Calculated properties

| formula | symmetry | method | result |
|---|---|---|---|
| orthorhombic CsBr₂Cl | Pnma, no. 62 | an independent-particle absorption spectrum (r²SCAN+rVV10, shifted to HSE06's gap) | birefringence at 589 nm 0.726; n at 589 nm 2.07; theoretical blueshift of the optical absorption onset from the electronic band gap 0.06 eV |
| monoclinic Cs₃H(SH)₂ | C2/m, no. 12 | r²SCAN+rVV10 | crystallographic density Dx 3.64 g/cm^3; energy relative to the most stable decomposition products 68 meV atom⁻¹; cohesive energy (E_coh) 2.71 eV atom⁻¹ |
| tetragonal Cs₂CaSnH₆ | P4mm, no. 99 | r2SCAN meta-GGA | formation energy -0.22 eV atom⁻¹ |
| rhombohedral ZnBeSi₂O₆ | R3̄, no. 148 | r²SCAN+rVV10 | static k value 5.6 |
| orthorhombic Rb₂Na₂Au₂Te₅ | Imm2, no. 44 | r2SCAN meta-GGA | formation energy -0.73 eV atom⁻¹ |
| GeAs2Te4 | R-3m | r²SCAN+rVV10 with independent particles and r²SCAN+rVV10's gap | IPA optical dielectric constant 71.17; polarization anisotropy of the absorption onset 0.00 eV |
| trigonal CaBe₂As₂ | P3̄m1, no. 164 | GW (G0W0 from r²SCAN) | theoretical band gap 1.71 eV |
| rhombohedral Sb₂Se₂S | R3̄m, no. 166 | r2SCAN meta-GGA | crystallographic density Dx 5.29 g/cm^3; energy relative to the most stable decomposition products 31 meV atom⁻¹; cohesive energy (E_coh) 2.88 eV atom⁻¹ |